Computed values

Crystal; System; Functional; Remark; IP [eV]
WMoS₂Te₂; isolated sheet, under an in-plane biaxial strain of +3%; HSE06@PBE; -; 5.25
WSeTe; isolated sheet; PBEsol; -; 4.86
BiSbSe₃; isolated sheet, +2% uniaxial strain along the shortest lattice vector; PBE; -; 5.71
SnSiSSe₃; isolated sheet, at the lattice parameters of SnGeSSe₃; r2SCAN; doubtful; 6.35
Sb₂S₃; isolated sheet; HSE06; -; 6.05
Pb₃GeSSe₂Te; isolated sheet, +0.75% uniaxial strain along the shortest lattice vector; HSEsol; doubtful; 5.01
TlI; isolated sheet, under an in-plane biaxial strain of +1.5%; LAK; -; 5.52
BP; sheet; HSE06@PBE; -; 5.34
HfSnN₂Cl₂; isolated sheet; revTPSS; doubtful; 6.97
ordered In₀.₅Ga₀.₅S; isolated sheet; PBE+D3; doubtful; 6.50
Ga₄N₃Cl₃; isolated sheet; PBE; doubtful; 6.55
GaS; isolated sheet; WC; -; 6.20
ordered MoS₁.₅Se₀.₅; isolated sheet, +1.5% uniaxial strain along the shortest lattice vector; HSE06@PBE; doubtful; 5.70
WMo₂Re₂S₁₀; isolated sheet; AM05; -; 4.64
NbS2I2; sheet; rSCAN; -; 5.82
HfZrSn₂Se₈; isolated sheet; PBEsol; -; 5.79
AlNbAs2Br2; sheet, -1.6% biaxial strain in its plane; HSE06@PBE; doubtful; 5.31
HAlO₂; isolated sheet, +2.4% in-plane uniaxial strain perpendicular to the shortest lattice vector, other dimensions fixed; PBE; -; 5.80
BiSbGa₂Te₆; isolated sheet; LDA; doubtful; 4.97
Sc2SeTe2; sheet; PBE; -; 5.29
ordered In₀.₅Ga₀.₅Se; isolated sheet; LDA; doubtful; 6.06
Ga2SeS; sheet, +0.5% biaxial strain in its plane; LDA; doubtful; 6.31
ScBiSb₂Se₂Te₄; isolated sheet, -1.5% uniaxial strain along the shortest lattice vector; PBE; doubtful; 5.37
BaSn₃O₄; isolated sheet; HSE06@PBE; doubtful; 3.64
Sn₃PbS₂Se₂; isolated sheet, under an in-plane biaxial strain of +4.5%; r2SCAN; doubtful; 4.75
ZrNCl; sheet, -2.4% biaxial strain in its plane; PBEsol; -; 6.31
Hf₄P₂TeSe₃Cl₂; isolated sheet; PBEsol; doubtful; 5.10
Sn2S3Se; sheet, +1.5% uniaxial strain along a shortest lattice vector; HSE06; -; 6.89
AsSbSe₂Te; isolated sheet; PBEsol; doubtful; 5.46
Sb₂SeTe₂; isolated sheet, +1.5% uniaxial strain along the shortest lattice vector; WC; doubtful; 5.03
InGaSSe; isolated sheet, uniaxial Δa/a0 = +2% at fixed transverse dimensions, with a the shortest lattice vector; HSE03; doubtful; 6.43
ordered WTe₁.₅S₀.₅; isolated sheet, under an in-plane biaxial strain of +3%; PBEsol; doubtful; 5.18